Compound  Case  Functional  Remark  Activation barrier from the adsorbed reactant [eV]
splitting of SiH3SiH2* into co-products SiH3* and SiH2* on the (321) face of molybdenum  -  RPBE//rev-vdW-DF2  an adsorbate has partly split; the barrier may be far too high, as the path may not begin at the reactant's lowest pose  0.74
reaction Ru(CO)* → Ru* + CO* on Ru(0001) precovered with 9.8 CO per nm²  1.02 nm² cell  RPBE//rev-vdW-DF2  an adsorbed state may be short-lived; only an estimate, as no saddle converged  0.22